Task: estimate the r2SCAN+U result for Sr2BiNiO6 (space group I4/m).
Answer: mean Bader basin volume (Sr) 15.9 Å³, mean Bader basin volume (Bi) 12.1 Å³, mean Bader basin volume (Ni) 7.7 Å³ and mean Bader basin volume (O) 12.9 Å³

Task: estimate the r²SCAN result for YTi₄Ru₅ (space group P4/mmm).
Answer: mean Bader basin volume (Y) 14.0 Å³, mean Bader basin volume (Ti) 9.2 Å³ and mean Bader basin volume (Ru) 20.6 Å³

Q: What does r²SCAN give for SrHgOSe (space group P6₃mc)?
A: The mean Bader basin volume (Sr) is 19.2 Å³, the mean Bader basin volume (Hg) is 25.4 Å³, the mean Bader basin volume (O) is 18.4 Å³ and the mean Bader basin volume (Se) is 30.9 Å³.

Task: estimate the r²SCAN result for Y₃Co (space group Pnma).
Answer: mean Bader basin volume (Y) 23.6 Å³ and mean Bader basin volume (Co) 34.8 Å³

Task: estimate the r²SCAN result for LaB₂C₂ (space group P4/mbm).
Answer: mean Bader basin volume (La) 20.0 Å³, mean Bader basin volume (B) 3.8 Å³ and mean Bader basin volume (C) 15.3 Å³

Task: estimate the r²SCAN result for Pd₂Ag₄Au₃ (space group C2/m).
Answer: mean Bader basin volume (Pd) 16.4 Å³, mean Bader basin volume (Ag) 15.6 Å³ and mean Bader basin volume (Au) 18.6 Å³

Task: estimate the r²SCAN result for SrIn₄Ga (space group Cmcm).
Answer: mean Bader basin volume (Sr) 21.1 Å³, mean Bader basin volume (In) 29.0 Å³ and mean Bader basin volume (Ga) 23.2 Å³

Task: estimate the r2SCAN+rVV10 result for ICl3 (space group P-1).
Answer: mean Bader basin volume (I) 26.6 Å³ and mean Bader basin volume (Cl) 29.9 Å³

Q: What does r2SCAN+rVV10 give for Rb₂NpPu₂Se₆ (space group C2/m)?
A: The mean Bader basin volume (Rb) is 29.6 Å³, the mean Bader basin volume (Np) is 20.6 Å³, the mean Bader basin volume (Pu) is 21.7 Å³ and the mean Bader basin volume (Se) is 38.7 Å³.

Q: What does r²SCAN give for Hf₃Cu₂Ga₄ (space group Cm)?
A: The mean Bader basin volume (Hf) is 15.1 Å³, the mean Bader basin volume (Cu) is 15.3 Å³ and the mean Bader basin volume (Ga) is 17.5 Å³.

Q: What does r2SCAN+rVV10 give for Au₂GeTe₃ (space group Cmc2₁)?
A: The mean Bader basin volume (Au) is 28.8 Å³, the mean Bader basin volume (Ge) is 21.7 Å³ and the mean Bader basin volume (Te) is 33.3 Å³.

Task: estimate the r²SCAN result for ZrTaAlC (space group P-6m2).
Answer: mean Bader basin volume (Zr) 14.1 Å³, mean Bader basin volume (Ta) 15.4 Å³, mean Bader basin volume (Al) 20.7 Å³ and mean Bader basin volume (C) 12.3 Å³

Q: What does r²SCAN give for Ni10SnP3 (space group P-3m1)?
A: The mean Bader basin volume (Ni) is 10.6 Å³, the mean Bader basin volume (Sn) is 15.8 Å³ and the mean Bader basin volume (P) is 12.4 Å³.

Task: estimate the r²SCAN result for K₂NaCa₂TiSi₇O₁₉(OH) (space group P-1).
Answer: mean Bader basin volume (K) 21.0 Å³, mean Bader basin volume (Na) 8.2 Å³, mean Bader basin volume (Ca) 11.8 Å³, mean Bader basin volume (Ti) 7.0 Å³, mean Bader basin volume (H) 1.4 Å³ and mean Bader basin volume (Si) 2.8 Å³

Task: estimate the r2SCAN+rVV10 result for Ca2InBi6 (space group C2/m).
Answer: mean Bader basin volume (Ca) 15.2 Å³, mean Bader basin volume (In) 28.4 Å³ and mean Bader basin volume (Bi) 36.6 Å³

Task: estimate the r²SCAN result for CaZn2(O2)(PO4)2 (space group Pbcn).
Answer: mean Bader basin volume (Ca) 12.7 Å³, mean Bader basin volume (Zn) 10.7 Å³, mean Bader basin volume (P) 2.8 Å³ and mean Bader basin volume (O) 16.3 Å³

Q: What does r²SCAN give for CaIr₃Sn₇ (space group R-3c)?
A: The mean Bader basin volume (Ca) is 14.2 Å³, the mean Bader basin volume (Ir) is 25.1 Å³ and the mean Bader basin volume (Sn) is 20.8 Å³.

Q: What does r²SCAN give for CrRu₃Ir₁₂ (space group P4/mmm)?
A: The mean Bader basin volume (Cr) is 8.8 Å³, the mean Bader basin volume (Ru) is 12.5 Å³ and the mean Bader basin volume (Ir) is 14.8 Å³.

Q: What does r²SCAN give for perovskite LiNiH₃?
A: The mean Bader basin volume (Li) is 3.4 Å³, the mean Bader basin volume (Ni) is 12.2 Å³ and the mean Bader basin volume (H) is 5.9 Å³.

Task: estimate the r2SCAN+U+rVV10 result for CsTlNiBr₆ (space group P312).
Answer: mean Bader basin volume (Cs) 39.4 Å³, mean Bader basin volume (Tl) 19.5 Å³, mean Bader basin volume (Ni) 11.2 Å³ and mean Bader basin volume (Br) 37.1 Å³

Q: What does r²SCAN give for SrFeNiAs₂ (space group I-4m2)?
A: The mean Bader basin volume (Sr) is 18.9 Å³, the mean Bader basin volume (Fe) is 12.7 Å³, the mean Bader basin volume (Ni) is 13.8 Å³ and the mean Bader basin volume (As) is 24.7 Å³.

Q: What does r2SCAN+rVV10 give for BaAg₂SnSe₂S₂ (space group C2)?
A: The mean Bader basin volume (Ag) is 22.1 Å³, the mean Bader basin volume (Ba) is 27.1 Å³, the mean Bader basin volume (Sn) is 18.4 Å³, the mean Bader basin volume (Se) is 31.8 Å³ and the mean Bader basin volume (S) is 28.3 Å³.

Q: What does r²SCAN give for CrNi₉Ga₂ (space group P4/mmm)?
A: The mean Bader basin volume (Cr) is 9.5 Å³, the mean Bader basin volume (Ni) is 11.1 Å³ and the mean Bader basin volume (Ga) is 10.9 Å³.

Q: What does r²SCAN give for Ca₂Ni₇ (space group R-3m)?
A: The mean Bader basin volume (Ca) is 12.3 Å³ and the mean Bader basin volume (Ni) is 14.4 Å³.

Task: estimate the r2SCAN+rVV10 result for Na₃ScU₂Te₆ (space group C2/m).
Answer: mean Bader basin volume (Na) 10.1 Å³, mean Bader basin volume (Sc) 12.4 Å³, mean Bader basin volume (U) 24.2 Å³ and mean Bader basin volume (Te) 47.7 Å³

Q: What does r²SCAN give for BaAg4Se3 (space group Cmcm)?
A: The mean Bader basin volume (Ag) is 19.4 Å³, the mean Bader basin volume (Ba) is 28.1 Å³ and the mean Bader basin volume (Se) is 29.3 Å³.

Task: estimate the r²SCAN result for Ra₂CaC₆O₆N₆ (space group R-3).
Answer: mean Bader basin volume (Ra) 28.3 Å³, mean Bader basin volume (Ca) 12.0 Å³, mean Bader basin volume (C) 4.2 Å³, mean Bader basin volume (O) 15.0 Å³ and mean Bader basin volume (N) 14.2 Å³

Q: What does r²SCAN give for Mg₃NbPd₁₂ (space group P4/mmm)?
A: The mean Bader basin volume (Mg) is 5.4 Å³, the mean Bader basin volume (Nb) is 12.5 Å³ and the mean Bader basin volume (Pd) is 17.9 Å³.

Task: estimate the r²SCAN result for Nb₃Rh (space group Fm-3m).
Answer: mean Bader basin volume (Nb) 15.7 Å³ and mean Bader basin volume (Rh) 19.8 Å³

Task: estimate the r²SCAN result for La₂TiIr₃P₄ (space group P-4m2).
Answer: mean Bader basin volume (La) 19.7 Å³, mean Bader basin volume (Ti) 10.9 Å³, mean Bader basin volume (Ir) 19.9 Å³ and mean Bader basin volume (P) 16.3 Å³

Q: What does r²SCAN give for Cd4Be3Si3O12Te (space group P-43n)?
A: The mean Bader basin volume (Cd) is 17.8 Å³, the mean Bader basin volume (Be) is 1.4 Å³, the mean Bader basin volume (Si) is 2.8 Å³, the mean Bader basin volume (O) is 15.8 Å³ and the mean Bader basin volume (Te) is 43.8 Å³.

Q: What does r2SCAN+U give for CaMo₅O₈ (space group P2₁/c)?
A: The mean Bader basin volume (Ca) is 13.7 Å³, the mean Bader basin volume (Mo) is 12.5 Å³ and the mean Bader basin volume (O) is 12.6 Å³.